Calculated properties

Ba12Sr3In (P4/mmm); r2SCAN meta-GGA; V/N: 59.5 Å3/atom
Ca2Bi10O17 (P1); r²SCAN+rVV10; V/N: 16.7 Å3/atom